r²SCAN+rVV10 gives PdSrSb (Pnma) (temperature: 1360, phases: crystal) a volume of the crystal at 1360 K, by ab initio dynamics of 27.10 Å³ per atom.